Calculated properties

When vacancy-mediated Bi diffusion in HfN (Fm-3m) (on the Hf sublattice, in a pair with one Hf vacancy) is calculated with r²SCAN (remark: not checked against measurements), the impurity–vacancy binding energy (positive if attractive) is 0.33 eV. We ran r²SCAN on S on O's site next to Ti on Hf's site in monoclinic HfO2 (P21/c) (charge +2, on the O site with 3 Hf at 2.04 to 2.14 Å, atom: Ti with 6 O at 1.94 to 2.19 Å and 1 S at 2.33 Å, part of the defect) and found that its ground-state partial charge on titanium from Bader analysis is 2.20 e. We ran one-shot HSE06 on r2SCAN+rVV10 orbitals and geometries on an m-ZrO2 (-111) slab in vacuum (P21/c, 6 cation layers) (unpassivated, 44 Å² cell containing 2 Gd_Zr and 1 oxygen vacancy, dopants in the second cation layer from the surface) (remark: not checked against measurements; includes a move of the O vacancy to the surface; the k-mesh can miss a band edge; 4f levels left out) and found that its surface electron affinity on the side of the slab closer to the dopants is 2.03 eV. When a Ga atom (bonded to 5 O at 1.84 to 2.12 Å) in amorphous gallium-zinc oxide (1:2 Ga:Zn) (quenched, defect-free, sample ID 4) is calculated with r²SCAN (remark: such values missed their lab check; a learned potential made the glass), the ⁷¹Ga quadrupolar coupling constant C_Q is -11.1 MHz and the ηQ is 0.64. We ran G0W0@ωB97X-D3(BJ)//ωB97X-D3(BJ) on gaseous Mo(O)Et (name: ethyloxomolybdenum) (remark: not checked against measurements) and found that its IE of occupied level 1, numbered from the top with degenerate levels merged is 7.4 eV, its IE of occupied level 2, numbered from the top with degenerate levels merged is 8.2 eV, its IE of occupied level 3, numbered from the top with degenerate levels merged is 8.9 eV, its IE of occupied level 4, numbered from the top with degenerate levels merged is 9.5 eV, its IE of occupied level 5, numbered from the top with degenerate levels merged is 10.1 eV and its IE of occupied level 6, numbered from the top with degenerate levels merged is 11.8 eV. We ran r2SCAN+rVV10 on rev-vdW-DF2 geometries on an ordered monolayer of the phosphonic acid C4H11O3P (R-PO(OH)2 → RPO3H* + ½ H2, R = butyl) on adsorbate-free ZrN(100) (packing density 4.77 molecules/nm², 1 per supercell) (remark: this kind of calculation missed its lab check; such changes were mostly too negative) and found that its work function difference (coated minus uncoated) is 0.32 eV. When an O atom (bonded to 1 In and 2 Ga; 2.43 Å from the defect) at an O vacancy holding two H (charge +2; as one H on metal and a hydroxyl; the missing O was bonded to 3 Ga; nearest metals Ga at 1.8 Å, Ga at 2.3 Å, Ga at 2.7 Å, Ga at 3.0 Å and Ga at 3.0 Å) in amorphous indium-gallium oxide (1:2 In:Ga) is calculated with r²SCAN (remark: such values missed their lab check; a learned potential made the glass), the ¹⁷O NMR quadrupolar coupling parameter C_Q is 5.91 MHz and the ηQ is 0.55. We ran RPBE on r2SCAN geometries on Mn migration by the vacancy mechanism in RhAl (Pm-3m) (on Al's site, paired with a vacancy of Al) (remark: not checked against measurements; activation energies built on it missed their lab check) and found that its activation energy for migration in three dimensions is 2.38 eV and its E_saddle,max (solute hops) − E_min (solute–vacancy pair) is 2.38 eV. When the removal of one surface atom as AlF3(g) on AlN(10-10) with one F atop each top-layer Al and one H atop each top-layer N, after 8.6 HF/nm² uptake (lateral cell area of 0.93 nm²) is calculated with RPBE//r2SCAN+rVV10 (remark: not checked against measurements; a rebuilt layer, which a real surface needn't reach; an upper bound), the lowest removal energy found among the sites, with any ligands supplied by the surface is 2.12 eV. We ran HSE06 on r2SCAN geometries on an O atom (bonded to 2 In and 1 Zn at 1.97 to 2.04 Å) in amorphous indium-zinc oxide (2:1 In:Zn) (quenched, defect-free, sample ID 3) (remark: such values missed their lab check; a learned potential made the glass) and found that its ¹⁷O NMR quadrupolar coupling parameter C_Q is -2.77 MHz. We ran r²SCAN on an O atom (bonded to 1 In, 1 Ga and 2 Zn at 1.87 to 2.57 Å) in a-In–Ga–Zn–O with cation ratio In:Ga:Zn = 2:1:2 (quenched, defect-free, sample ID 6) (remark: such values missed their lab check; a learned potential made the glass) and found that its ¹⁷O NMR quadrupolar coupling parameter C_Q is -2.78 MHz and its ηQ is 0.71. When Ge_Mo in MoN (Pnma) is calculated with r²SCAN (remark: not checked against measurements; the perfect host can distort, which makes this less sure), the Ge impurity formation energy, referenced to bulk Ge and bulk Mo is 3.70 eV. We ran r2SCAN+rVV10 on a gain peak (mostly the C-H stretch of CH bonded to two C and Ru) in the infrared difference spectrum (after less before, reacting groups only, field normal to the surface, 20 cm-1 line width) of the step RuCp2 → Ru(C5H5)* + C5H5* on clean Ta(110) surface (lateral cell size 1.2 nm²) (remark: not checked against measurements; the product may have lower forms) and found that its infrared intensity per cell of a single line as high as the gain peak is 2.0 km/mol. When Sc on Mg's site in MgZn3Se4 (P-43m) (an ordered alloy, with the pure elements as reservoirs) is calculated with rev-vdW-DF2 with HSE06 band edges (remark: not checked against measurements), the defect formation enthalpy with the Fermi energy at midgap is -0.56 eV and the energetically most favorable charge state, Fermi level halfway between VBM and CBM is 1 e. We ran PBEsol on r2SCAN geometries on Os diffusing interstitially in HfB2 (P6/mmm) (remark: not checked against measurements; may not be converged with the cell's size) and found that its solution energy at the highest saddle point, relative to bulk Os is 13.89 eV. We ran a mean-field microkinetic model on RPBE//rev-vdW-DF2 (worse than guessing on published processes) on thermal MoF6/SiH2I2 ALD of MoSi2 on tetragonal MoSi2(110) with Mo/Si termination (doses: 10 Pa for 2 s then 100 Pa for 10 s, with 5 s purges) (remark: this model missed its lab check; some by-products' volatility is assumed; saturation is unsure, as dense layers rebuild the surface; no growth of MoSi2; that may be false, as this functional puts deposition too far uphill) and found that its net growth per cycle (GPC) of Mo at 100 °C is 0.14 atoms/nm² and its net growth per cycle (GPC) of Si at 100 °C is 0.29 atoms/nm². When randomly placed Ru atoms on Cu sites in CuAl2 (I4/mcm) (9% of Cu sites, equivalent to 2.9 per 100 total lattice sites, no thermal vibrations, isotropic average) is calculated with r2SCAN + Kubo-Greenwood on PBEsol geometries, the ρ0 is 19.8 μΩ cm and the residual electrical resistivity normalized by defect concentration is 6.9 μΩ cm per % of sites. We ran r2SCAN ΔSCF on an O atom (bonded to 3 Hf at 1.95 to 2.21 Å; 3.3 Å from the defect's centre; 4.3 Å into the amorphous HfO2 from the electrode's outer plane) at Cl on O's site (2.4 Å into the amorphous HfO2 from the electrode's outer plane) in a stack of metal-insulator-metal stack of amorphous HfO2 and amorphous SiO2 with TiN(001) electrodes (oxygen excess of 1.7 nm⁻²) (remark: atoms' shifts narrowly missed their lab check; one small model of the interface; the stack has a lower, rebuilt form; includes a wider rearrangement of the stack; the oxide's binding energies are probably too high) and found that its O 1s BE (vs. EF, calibrated to one measured line) is 532.11 eV. When the band of the O-H stretch of hydrogen-bonded OH bonded to two Al and Ti (the lower in wavenumber of 2 such; one mode per cell) at the reacting site after the step O-SiMe3* + TiCl4 → O-TiCl3* + SiMe3Cl (earlier: SiMe3(NMe2) binds at O-H and loses NMe2 as HNMe2) on hydroxylated α-Al2O3(0001) (15.3 bridging OH/nm²) (lateral cell size 1.4 nm²) is calculated with GGA-PBEsol (remark: not checked against measurements; the product may have lower forms; rough, from few k-points), the in-plane infrared intensity Ix + Iy per cell is 1100 km/mol. When the gas-phase addition Mo((CH3)3CN)2(N(CH3)2)2 + HCl → Mo((CH3)3CNH)((CH3)3CN)(N(CH3)2)2Cl is calculated with ωB97X-D3(BJ), the Δ‡S at 298 K and 1 bar (singlet PES, referenced to separated reactants) is -164.1 J/(mol K) and the ΔZPE‡ (singlet, relative to separated reactants) is 2.8 kJ/mol. We ran dielectric-dependent range-separated hybrid r2SCAN on an adatom of Ti on free-standing monolayer MoS2 (2H) under 2% biaxial tension (remark: such values missed their lab check) and found that its trap level Et − Ev (2+/+) is 0.51 eV, its trap depth Ec − Et (2+/+) is 1.73 eV, its defect level ε(+2/+1) with respect to the vacuum level is -6.00 eV, its trap level Et − Ev (+/0) is 0.93 eV, its trap depth Ec − Et (+/0) is 1.30 eV and its defect level ε(+1/0) with respect to the vacuum level is -5.57 eV. When the elementary step HCOOH* → HCO* + OH* over Mo(110) in the presence of 2.7 preadsorbed N(CH3)2 species per nm² (simulation cell of 1.12 nm² in the surface plane) is calculated with harmonic transition-state theory on r2SCAN+rVV10//rev-vdW-DF2 (remark: the same calculation in rev-vdW-DF2 missed its lab check on clean surfaces' barriers), the log10 k_fwd (s⁻¹) at 200 °C is 11.6, the log10 k_fwd (s⁻¹) at 300 °C is 11.9, the log10 k_fwd (s⁻¹) at 400 °C is 12.1 and the log10 of the reverse rate constant in s⁻¹ at 300 °C, per site at unit coverages is -3.9. We ran RPBE//rev-vdW-DF2 on the decomposition of surface-bound H2O2 to surface-bound OOH and H on Ir(111) with 7.8 coadsorbed CO per nm² (simulation cell of 1.03 nm² in the surface plane) (remark: the layer rearranges into a higher form than its reference, and a lower one may exist; the reactant is unbound in this method, so this means little) and found that its reaction barrier measured from the adsorbed reactant is 0.70 eV. We ran HSE06 on the Ta_Sn–Zn_Sn center in rutile SnO2 (P4_2/mnm) (charge 0, spin 1/2, about Cs symmetry, nucleus: Sn with 6 O at 2.05 to 2.08 Å, 4.8 Å from the atom with the most spin, mean of 2 alike) and found that its local spin population from Voronoi analysis is 0.000 electrons.